DFT results

| formula | case | theory | remark | out-of-plane electric field in the film (negative if it opposes the polarization) [MV/cm] |
|---|---|---|---|---|
| orthorhombic (Pca2_1) Hf0.5Zr0.5O2(001) ferroelectric capacitor with Mo(110) electrodes at zero bias | 8 cation planes thick, ordered alloy, bcc Mo strained to fit the film, abrupt single-domain model, polarization counted from cubic fluorite, with 1 O removed for each outermost cation at its top interface, polarized away from the top interface | RPBE on r²SCAN+rVV10 geometries | not checked against measurements | 1.7 |
| shorted BaTiO3-based FeCAP (P4mm phase, (001) orientation) with Pt(001) electrodes | 17 cation planes thick, ending in BaO, fcc Pt strained to fit the film, abrupt single-domain model, with La in place of all the outermost cations at its top interface, polarized away from the top interface | r²SCAN+rVV10 | not checked against measurements | 0.7 |
| orthorhombic (Pca2_1) Hf0.5Zr0.5O2(001) ferroelectric capacitor with W(110) electrodes at zero bias | 8 cation planes thick, ordered alloy, bcc W strained to fit the film, abrupt single-domain model, polarization counted from cubic fluorite, with Ta in place of all the outermost cations and 1/2 O added for each outermost cation at its top interface, polarized away from the top interface | TASK on r²SCAN+rVV10 geometries | not checked against measurements | -0.1 |